Simulation summary

We ran DD-r²SCAN on Si on Ga's site next to a vacancy of Ga in zinc-blende GaP (F-43m) (in its lowest form at each charge) (remark: not checked against measurements) and found that its relaxation volume in charge state -1 with the Fermi level at the valence band maximum is -14.3 Å3, its ΔV_rel (q = -1, EF = EC) is -11.5 Å3, its (dE_f/dε_∥)_min over orientations, (001) biaxial strain, tension positive, q = -1, EF = E_VBM is 80 meV/%, its largest (most positive) strain derivative of the formation energy among defect orientations, (001) biaxial tension, charge state -1, Fermi level at the valence band maximum is 107 meV/%, its minimum ∂E_form/∂ε over orientations, uniaxial tension along [110] with lateral relaxation, charge state -1, Fermi level at Ev is 13 meV/% and its max. dE_f/dε over orientations (uniaxial stress ∥ [110], tensile ε > 0, q = -1, EF = E_VBM) is 75 meV/%.
We ran PW6B95-D3(BJ)//ωB97X-D3(BJ) on the gas-phase ligand exchange SiH2I2 + SiCl4 → SiHClI2 + SiHCl3 (remark: not checked against measurements) and found that its ΔH‡(298 K) relative to separated reactants on the singlet surface is 162.3 kJ/mol.
When charge-compensated Tm-doped tetragonal Hf0.5Zr0.5O2 (P42/nmc) with Tm on 12.5% of cation sites and vacancies on 3.12% of O sites (no applied stress, one SQS realization with cell contents Hf14Zr14Tm4O62) is calculated with DFT-HSE06 (remark: the same calculation in r2SCAN+rVV10 missed its lab check; the tetragonal cell is distorted, and is tetragonal only on average), the average low-frequency dielectric constant at constant strain is 31.8, the smallest principal component of the clamped static dielectric tensor is 23.6, the intermediate principal value of the clamped static dielectric tensor is 35.2 and the largest principal static dielectric constant at fixed strain is 36.5.
When RhCl(CO)2(a) → RhCl(CO)(a) + CO(a) on chlorine-precovered rhodium (211) at 5.6 Cl nm⁻² (surface cell area 1.07 nm²) is calculated with optB88-vdW//rev-vdW-DF2 (remark: the same calculation in rev-vdW-DF2 missed its lab check on clean surfaces' barriers; the layer rearranges into a higher form than its reference, and a lower one may exist; any barrier to entering the layer is left out), the saddle-point energy with respect to the gaseous reactant is -2.61 eV.
When interstitial W in trigonal Te (P3121) is calculated with DFT-HSE06 (remark: an unsure finite-size correction; a lower state may be missing; this method missed its lab check on levels), the free-to-bound emission linewidth at 300 K (hole capture in charge state 0) is 0.18 eV.
We ran r²SCAN (VASP) on N-site Si at the (111) ISF in AlN (F-43m) (q = -1) (remark: not checked against measurements; uncertain by about 0.02 eV from the potential step across the fault) and found that its dopant segregation energy at the site closest to the fault plane, taken from the side of the polar fault with the lower dopant energy, negative values meaning segregation is favored is 0.530 eV and its minimum segregation energy over sites near the planar fault, for the side of the polar fault on which the defect has the lower energy, negative if bound to the fault is 0.086 eV.
When the etch step *GaCl + Cl2(g) → *GaCl-Cl + Cl (on 1 As), where Cl is shared with Ga (Cl2 splitting its Cl-Cl bond; once the site has reacted with 1 Cl2) on clean GaAs(110) surface (1.35 nm² surface cell) is calculated with r²SCAN+rVV10 (remark: the molecule first splits at other atoms; the saddle covers only a later part of the step; charges from the smooth valence density), the summed Bader partial charge of the atoms supplied by the gas (transition state) is -1.09 e.
When a surface Ge atom (bonded to 3 Ge, and to N of the adsorbate; 0.5 Å below the adsorbate-free surface's top heavy atom; one of 2 alike) beside intact adsorbed ZrCp(NMe2)3 on bare Ge(100) in the p(2×2) buckled-dimer reconstruction (adsorbate coverage of 0.78 per nm²) is calculated with HSE06 ΔSCF on r²SCAN+rVV10 geometries (remark: its lab check passed, but had no case like this; a 3p hole stands in for the 3d one), the Ge 3d5/2 core ionization energy (relative to the vacuum level of the surface with no adsorbate, calibrated using one experimental peak) is 34.28 eV and the binding energy offset of the germanium 3d5/2 photoemission peak from the substrate's own peak is 0.46 eV.
When a V_N carrying 2 extra H atoms near the Al2O3/Al0.25Ga0.75N(0001) heterointerface (Al2O3/Al0.25Ga0.75N interface 1, gallium-polar (0001) orientation of the Al0.25Ga0.75N, 1.5 Å into the Al0.25Ga0.75N) is calculated with HISS (remark: one site in one model; the defect moves or rebonds away from this site; includes a wider rearrangement of the stack; a lower state of another sort isn't counted; an unsure charge correction; its depth differs with its charge; not checked against measurements), the passivation reaction energy relative to H2 molecules, with the Fermi level at Al0.25Ga0.75N midgap (negative if exothermic) is 0.53 eV.
We ran LAK on r²SCAN geometries on the metal atom (of those within 4 Å) whose 1s level changes most at an O vacancy (charge +2) in amorphous In-Ga-Zn oxide (In:Ga:Zn = 3:1:1) (remark: such values missed their lab check, which had only other elements; a learned potential made the glass; some sites aren't minima in HSE06; some sites include a lasting rearrangement of the glass) and found that its mean absolute nuclear quadrupole coupling constant C_Q of indium-115 across 23 sites where that atom is indium is 288 MHz, its ¹¹⁵In nuclear quadrupole coupling constant C_Q (absolute value, minimum over 23 indium sites) is 115 MHz, its max. absolute ¹¹⁵In QCC (C_Q, 23 In sites) is 634 MHz, its 1σ spread in the magnitude of C_Q(¹¹⁵In) across 23 In sites is 117 MHz, its mean absolute nuclear quadrupole coupling constant C_Q of indium-115 across the 8 sites with 4 bonded oxygen neighbours is 344 MHz and its mean absolute nuclear quadrupole coupling constant C_Q of indium-115 across the 14 sites with 5 bonded oxygen neighbours is 265 MHz.
We ran DFT-r2SCAN on F-43m GaSb containing 2.7×10²⁰ cm⁻³ of Sn_Ga defects (1.56% of Ga sites) (periodically arranged neutral impurities, cell dimensions from r2SCAN+rVV10 for the undoped crystal, no spin-orbit interaction) (remark: not checked against measurements) and found that its free-electron-to-donor ratio n/ND is 1.
When gaseous 1,3-C4H6 (name: 1,3-butadiene) is calculated with binary-encounter-Bethe (BEB) theory on G0W0 levels//ωB97X-D3(BJ) (remark: not checked against measurements), the total electron impact ionisation cross-section at 10 eV is 0.138 Å², the total electron impact ionisation cross-section at 12 eV is 0.501 Å², the total electron impact ionisation cross-section at 15 eV is 1.54 Å², the total electron impact ionisation cross-section at 20 eV is 3.74 Å², the total electron impact ionisation cross-section at 30 eV is 7.12 Å² and the total electron impact ionisation cross-section at 50 eV is 9.81 Å².
When a surface O atom (bonded to Si, and to Zn of the adsorbate; 0.4 Å below the adsorbate-free surface's top heavy atom) beside the adsorbed product of the step O-ZnCl* + Sb(SiMe3)3 → O-Zn(Sb(SiMe3)2)* + SiMe3Cl (earlier: ZnCl2 binds at O-H and loses Cl as HCl) on α-cristobalite SiO2(101) with 4.9 Q³ silanols/nm² (adsorbate coverage of 0.61 per nm²) is calculated with HSE06 ΔSCF on r²SCAN+rVV10 geometries (remark: its lab check passed, but had no case like this; the product may have lower forms; less sure, as electrons probably drifted into a level that the hole pulls down), the O 1s core ionization energy (relative to the vacuum level of the surface with no adsorbate, calibrated using one experimental peak) is 536.19 eV and the binding energy offset of the oxygen 1s photoemission peak from the substrate's own peak is -1.77 eV.
When the bound I–vacancy pair, with the vacancy on the Al site, in NiAl (Pm-3m) (I adjacent to 8 Ni and 6 Al) is calculated with DFT-r2SCAN, the ħω_min of the three I normal modes (frozen host) is 17 meV, the ħω_2 of I in the frozen host (ω1 ≤ ω2 ≤ ω3) is 17 meV and the energy of the highest of the three local vibrational modes of I in a frozen host lattice is 17 meV.
We ran r²SCAN on HSE06 geometries on the point defect Au(In) in InP (charge +1, spin 3/2, about Td symmetry, nucleus: In with 4 P at 2.56 Å, 7.22 Å from the atom with the most spin, mean of 12 alike) (remark: the ground state is unsure) and found that its atomic spin population (Voronoi partitioning) is -0.001 electrons.
We ran PBE0-D3(BJ)/SMD//B3LYP-D4 on the aqueous cleavage of the Ge-Ge bond of Ge(OH)-Ge at a corner of a ten-atom cage cut from germanium and capped with H, as on a (111) face (a cluster model of germanium) by HF (3 further explicit waters, etchant at 1 mol/L, associative path) (remark: this method missed its lab check; rough, as its top isn't a saddle; ωB97M-V's barriers for Ge and SiGe are far above those from measured etch rates) and found that its Gibbs free energy barrier at 25 °C (largest rise from the reactants or any preceding minimum) is 136.0 kJ/mol and its log10(k_Eyring/s⁻¹) per bond at 25 °C with 1 mol/L etchant is -11.0.
We ran r²SCAN on HSE06 geometries on the Ta(Hf)–Sr(Hf) complex in m-HfO2 (charge -2, spin 1/2, about C1 symmetry, nucleus: O with 3 Hf at 2.06 to 2.33 Å and 1 Ta at 2.29 Å, 2.29 Å from the atom with the most spin) (remark: in a test radical the isotropic part was over 25% off the all-electron value) and found that its isotropic ¹⁷O HFCC is -3.52 MHz and its anisotropic part b of the ¹⁷O hyperfine interaction (A∥ = a_iso + 2b) is -3.37 MHz.
We ran HSE06 on r²SCAN geometries on a Ga atom (bonded to 4 O; 3.24 Å from the defect) at interstitial H (charge -1; as H on metal; nearest metals Ga at 1.6 Å, Zn at 2.9 Å, Zn at 3.1 Å, Ga at 3.2 Å and Zn at 3.4 Å) in amorphous Ga-Zn mixed oxide with a molar Ga-to-Zn ratio of 1:2 (remark: such values missed their lab check; a learned potential made the glass; usually not the lowest form at this charge) and found that its quadrupole interaction constant C_Q of the ⁷¹Ga nucleus is -18.6 MHz.
We ran r²SCAN on r²SCAN+rVV10 geometries on the reaction Si-CH3 + HBr → Si-Br + CH4 of one molecule with one Si-CH3 bond in hydrogenated a-SiC containing 42 atom % H (Si40C44H60 supercell) (one representative site: d(Si–C) = 1.86 Å, attacked Si neighbors 4 C, leaving C neighbors 3 H + 1 Si, ∠Si–C–X = 107°, 113°, 114° from this bond) (remark: barely checked against measurements; the glass is a bond-switching model; probably about 0.2 eV too low, to judge by coupled cluster on molecules; the highest of 2 saddles) and found that its transition state energy ETS (referenced to the free gas and pristine glass) is 2.00 eV and its activation barrier ΔE‡ referenced to the molecule's most stable precursor state at the bond is 1.57 eV.
When the reactant complex of the gas-phase ligand exchange RuH2Cl2 + SiH4 → RuH3Cl + SiH3Cl (triplet) is calculated with r²SCAN-D4//ωB97X-D3(BJ) (remark: not checked against measurements), the enthalpy relative to the separated reactants at 298 K is -30.8 kJ/mol.
We ran r²SCAN+rVV10+SOC on Cl on S's site beside Cl on S's site in the same plane in free-standing monolayer 2H-MoS2 (remark: such values missed their lab check) and found that its acceptor level (0/1-) above Ev is 2.04 eV, its acceptor level (0/1-) below Ec is -0.32 eV and its CTL (0/-1) w.r.t. vacuum is -4.08 eV.
When an O vacancy near the SiO2/Si0.75Ge0.25(001) interface, Si0.75Ge0.25 coherently strained to Si (5.7 Å into the amorphous SiO2 from interface 1, total charge 0, reaction: Si-Si + HF → Si-F + H-Si) is calculated with DFT-HSE06 (remark: one path at one site in one model; an end point may not be fully relaxed; the reactants have a lower arrangement; not checked against measurements), the IS energy referenced to the separated reactants, neutral site and gas-phase HF is 0.17 eV.
We ran r²SCAN with half a core hole on an O atom (neighbours Ga at 1.94 Å (which has 4 O), Zn at 1.96 Å (4 O), Zn at 1.97 Å (4 O), Zn at 2.01 Å (3 O); 2.57 Å from the defect) at an O vacancy (charge +2; the missing O was bonded to 4 Zn; nearest metals Zn at 2.4 Å, Zn at 2.8 Å, Zn at 3.0 Å, Zn at 3.1 Å and Ga at 3.6 Å) in amorphous phase of In-Ga-Zn-O with 1:3:6 cation stoichiometry (broadened by 1 eV, energy scale aligned to the experimental peak of ZnO) (remark: not checked against measurements; a learned potential made the glass; includes a lasting rearrangement of the glass) and found that its maximum cross-section σ_max of the 1st of 3 O K-edge absorption peaks is 0.92 Mb, its peak absorption cross section at the oxygen K edge (2nd peak out of 3) is 1.27 Mb and its absolute height of the 3rd of 3 oxygen K-edge absorption peaks is 0.56 Mb.
We ran DD-r²SCAN on the V(O)–Sc(Hf) complex in ordered Hf0.5Zr0.5O2 (Pc) (O site, 2 Hf + 2 Zr neighbours at a mean 2.19 Å, net moment 0 μB at charge -1 and 1 μB at charge -2) (remark: the pair isn't bound at some charges; from an extrapolated curve; such barriers missed their lab check, and real ones can be far lower) and found that its classical thermal barrier for electron capture from the 1D configuration-coordinate model, starting charge state -1 is 0.01 eV and its Marcus activation energy for electron capture by the defect in charge state -1 is 0.01 eV.
We ran DFT-r2SCAN on the F(C)–Be(Si) complex in 4H-SiC (ground-state structure at each charge state q) (remark: not checked against measurements) and found that its relaxation volume in charge state +1 with the Fermi level at the valence band maximum is 1.6 Å3, its ΔV_rel (q = +1, EF = EC) is 2.0 Å3, its rate of change of the formation energy with equibiaxial tensile strain in (001), charge +1, Fermi level at the top of the valence band is -61 meV/%, its minimum ∂E_form/∂ε over orientations, uniaxial tension along [100] with lateral relaxation, charge state +1, Fermi level at Ev is -38 meV/% and its max. dE_f/dε over orientations (uniaxial stress ∥ [100], tensile ε > 0, q = +1, EF = E_VBM) is 4 meV/%.
We ran DFT-HSE06 on the V(Al)–Mg(Al) complex in θ-Al2O3 (charge -1, spin 3/2, on the Al site with 4 O at a mean 1.77 Å and the Al site with 6 O at a mean 1.93 Å, about Cs symmetry, nucleus: Mg with 6 O at 1.99 to 2.15 Å, part of the defect, 3.56 Å from the atom with the most spin) (remark: the ground state is unsure) and found that its e²qQ/h for ²⁵Mg is -4.73 MHz, its EFG asymmetry parameter η is 0.49 and its atomic spin population (Voronoi partitioning) is 0.000 electrons.
When vacancy-mediated migration of indium in NbN (P-6m2) (substitutional on the Nb site, paired with V_Nb) is calculated with optB86b-vdW on r²SCAN geometries (remark: the same calculation in r2SCAN missed its lab check), the activation energy for diffusion with a frozen-in vacancy concentration is 2.62 eV.
We ran PBEsol on HSE06 geometries on the point defect Re(Mg) in MgO (charge +2, spin 3/2, about Oh symmetry, nucleus: Mg with 6 O at 2.05 to 2.15 Å, 3.04 Å from the atom with the most spin, mean of 12 alike) and found that its e²qQ/h for ²⁵Mg is -2.12 MHz and its atomic spin population (Voronoi partitioning) is 0.005 electrons.
We ran DFT-r2SCAN on interstitial Cr in ferroelectric LiNbO3 (R3c) (remark: a lower state may be missing; the guest may have taken a host atom's site; this charge state isn't settled) and found that its on-site magnetic moment of Cr in the +5 charge state, integrated over the PAW sphere is 1.07 Bohr magnetons and its on-site magnetic moment of Cr in the +4 charge state, integrated over the PAW sphere is 1.87 Bohr magnetons.
When an O vacancy in amorphous In-Ga-Sn-Zn oxide (In:Ga:Sn:Zn = 2:1:1:2) (per-site values, averaged) is calculated with DFT-HSE06 (remark: a learned potential made the glass; not checked against measurements), the Em,min for one vacancy hop, q = +2 is 0.59 eV.
When diffusion of interstitial fluorine in PtAl2 (Fm-3m) (p(HF) = p(H2) = 1 bar, assuming a dilute solution and no compound formation) is calculated with PBEsol + harmonic transition-state theory on rescaled r²SCAN geometries and vibrations (remark: not checked against measurements; the lowest interstitial has a host atom off its site, which may take a high barrier to reach; in the undisturbed crystal it would dissolve less, bind to vacancies more strongly and perhaps move faster; an unconverged hop may be higher; reaching this path from the most stable site may cost more), the log₁₀[Φ/(atoms m⁻¹ s⁻¹)] at 100 °C is 1.6, the log₁₀[Φ/(atoms m⁻¹ s⁻¹)] at 400 °C is 8.9 and the log₁₀[Φ/(atoms m⁻¹ s⁻¹)] at 800 °C is 12.4.
When the protolytic elimination of CH4 from AlH(CH3)2 + CH3SH to form AlH(CH3S)(CH3) in the gas phase is calculated with PW6B95-D3(BJ)//ωB97X-D3(BJ) (remark: the same calculation in ωB97M-V missed its lab check on activation energies), the ΔH‡(298 K) relative to separated reactants on the singlet surface is 7.9 kJ/mol.